Calculated properties

Within DFT (r2SCAN), Cs2RhU3O12 (R-3m) is found to have a formation energy of -2.7 eV atom⁻¹.
Ca2Ni15Cu2 (No. 166) was studied in DFT (r2SCAN), where its formation energy equals 0.0 eV atom⁻¹.